{"formula": "β-quartz GeO₂", "xc": "PBEsol", "energy relative to the P3221 structure [meV/atom]": 74.18}
{"formula": "rutile SnO₂", "sg": "P4₂/mnm, tetragonal", "xc": "PBEsol", "energy relative to the P3221 structure [meV/atom]": -395.4}
{"formula": "Se", "sg": "C2/m", "xc": "WC", "remark": "doubtful: it includes the strain energy of another functional's geometry", "energy relative to the P3221 structure [meV/atom]": 88.94}
{"formula": "fluorite-type SiO₂", "xc": "TPSS", "remark": "doubtful: it includes the strain energy of another functional's geometry", "energy relative to the P3221 structure [meV/atom]": 1204}
{"formula": "cinnabar HgTe", "sg": "P3121", "xc": "WC", "remark": "doubtful: it includes the strain energy of another functional's geometry", "energy relative to the P3221 structure [meV/atom]": -0.40}
{"formula": "S", "sg": "R-3m", "xc": "PET-OMat-S (machine-learned potential)", "remark": "doubtful: it includes the strain energy of another functional's geometry", "energy relative to the P3221 structure [meV/atom]": 519.7}